Computed values

ωB97M-V//r2SCAN+rVV10 predicts that adsorption system of ClF3 on hydroxylated HfO2(001) (monoclinic phase), 7.6 bridging OH nm^-2 (coverage 0.95 per nm², reacted: split into F2Cl (on Hf and O) and F (on Hf), 1 Cl-F bond opened) (remark: not checked against measurements; other products may be lower) has an energy of reactive adsorption from the gas phase, negative for exothermic adsorption of -2.68 eV. optB88-vdW//rev-vdW-DF2 gives SiHCl3 on Si-precovered (13.4 nm⁻²) Ni-terminated δ-Ni2Si(100), b<a<c (slab cell with a surface area of 1.05 nm²) (remark: the same calculation in rev-vdW-DF2 missed its lab check on clean surfaces; an adsorbed state may be short-lived; it may split as it lands; it binds differently on the clean surface) an adsorption energy penalty vs. the clean surface (positive = weaker binding) of 0.94 eV. RPBE//rev-vdW-DF2 gives the reaction HCOOH* → CHOH* + O* on Rh(211) precovered with 1.7 acac per nm² (1.78 nm² cell, acac: acetylacetonate) (remark: not checked against measurements) an energy of reaction with all species adsorbed separately of -0.14 eV. ωB97M-V/SMD//B3LYP-D4 predicts that the oxidation of the Si–Ge bond in Si(GeH3)2(OH)-GeH3 (a cluster model of SiGe) by aqueous H2O2 in the presence of HCl (multi-step oxidation pathway, 3 extra explicit waters, 1 mol L⁻¹ pre-associated etchant) (remark: this method missed its lab check) has an electronic energy of the pre-reaction complex with respect to the separated reactants of -42.5 kJ mol⁻¹, an electronic energy ΔE of transition state 1 (hydrogen transfer and Si–O bond formation) referenced to the free reactants of -6.1 kJ mol⁻¹, a relative electronic energy of the adduct intermediate (separated reactants set to zero) of -5.6 kJ mol⁻¹ and an electronic energy of the post-reactive complex measured from the reactants at infinite separation of -504.8 kJ mol⁻¹. r²SCAN predicts that a nearest-neighbor Bi(Si)–C(i) pair in Si (M_tot = 0 μ_B at q = +1, M_tot = 1 μ_B at q = 0, metastable state at q = 0) (remark: such values missed their lab check) has a spectral width of the emission at T = 0 K (e⁻ capture, initial q = +1) of 0.07 eV and a photoluminescence linewidth at 0 K for recombination of a valence-band hole with the defect in charge state 0 of 0.11 eV. HSE06 ΔSCF on r2SCAN+rVV10 geometries predicts that a Mn atom (in CHMnO2; bonded to O, and to 3 O of the surface) of the adsorbed product of the step O-Mn(EtCp)* + HCOOH → O-Mn(O2CH)* + EtCpH (earlier: Mn(EtCp)2 binds at O-H and loses EtCp as EtCpH) on α-cristobalite SiO2(101) slab with single (Q3) silanols at a coverage of 4.9 nm⁻² (surface concentration Γ = 0.61 nm⁻²) (remark: its lab check passed, but had no case like this; its calibration, in a metal, may not carry over; the product may have lower forms; less sure, as electrons probably drifted into a level that the hole pulls down; about the mean of a spin-split line; less sure for a transition metal in a compound) has a Mn 2p3/2 BE (vs. E_vac of the adsorbate-free surface, one-point calibration to experiment) of 647.82 eV. ωB97M-V//ωB97X-D3(BJ) gives the gas-phase dissociation GaMe2(hmds)⁺ → GaMe2 + hmds⁺ (rearranged) (hmds: bis(trimethylsilyl)amido) (remark: not checked against measurements) an energy change on dissociation at 0 K of 2.05 eV. ωB97M-V/C-PCM//B3LYP-D4 gives the reaction Si(SiH3)(OH)2-SiH3 + OH⁻ (Si-Si cleavage, aqueous, Si cluster model) (no further explicit solvent waters, etchant at 1 M, associative pathway) (remark: this method missed its lab check; the change with temperature is unreliable; with so few waters the barrier may be far off) a log10 of the Eyring rate constant per bond (s⁻¹) at 80 °C and 1 M etchant of 5.6.